Compound & System & Method & Remark & Result \\
\hline
ZnO & $\mathrm{Ag_{Zn}}$-$\mathrm{Ga_{Zn}}$ associate, charge +1, spin 1/2, about C1 symmetry, nucleus: O with 4 Zn at 1.97 to 2.02 Å, 3.04 Å from the atom with the most spin & r2SCAN on HSE06 geometries & - & quadrupole coupling eQVzz/h of ¹⁷O 0.32 MHz; net spin on the atom (in its Voronoi cell) 0.015 electrons \\
N on O's site near the interface of amorphous Al2O3 on amorphous InGaZnO4 & 2.6 Å into the amorphous Al2O3 from interface 2, at a site bonded to 2 Al & hybrid DFT (HSE06) & one site in one model; one charge is only metastable; includes a wider rearrangement of the stack; not converged with the cell's size; an unsure charge correction; its depth differs with its charge; this method missed its lab check & transition level above valence band of amorphous InGaZnO4 (+4/+3) 2.88 eV; transition level below conduction band of amorphous InGaZnO4 (+4/+3) -0.26 eV; transition level above valence band of amorphous Al2O3 (+4/+3) 2.66 eV; transition level below conduction band of amorphous Al2O3 (+4/+3) 2.78 eV \\
adlayer of dmap on Al-terminated NiAl(100) & 1.49 nm² cell, dmap: 1-dimethylamino-2-propoxide & rev-vdW-DF2 & - & work function (4.7 per nm²) 2.52 eV; mean Bader charge per adsorbate (4.7 per nm²) -0.95 e \\
pristine (111) facet of Rh & ordered monolayer of the phosphonic acid C11H23O3P (R-PO(OH)2 → RPO3H* + ½ H2, R = undec-10-enyl), packing density 4.02 molecules/nm², 1 per supercell & rev-vdW-DF2 & - & number of gauche bonds in the tails 0 per cell; mean number of bonds to the surface 2 per molecule; mean bond length from the molecule's O to the surface's Rh 2.13 Å \\